gaseous Te(NH2), name: amidotellurium
functional: CCSD(T)//ωB97X-D3(BJ)
remark: not checked against measurements; a ground state's spin is unsure
ionization energy (adiabatic): 8.14 eV

gaseous Fe(C2Me2)(CO)2, name: (2-butyne)dicarbonyliron
functional: ωB97M-V//ωB97X-D3(BJ)
remark: not checked against measurements
ionization energy (adiabatic): 6.44 eV